DFT (LDA) predicts that tetragonal B2 Co1 Fe2 [P4/mbm, No. 127] (remark: doubtful: it relaxed to a cell whose proportions differ from the given one's by over 8%) has a theoretical band gap of 0.00 eV.

DD-RSH-CAM gives La2NOCl [P3m1] a theoretical band gap of 4.15 eV.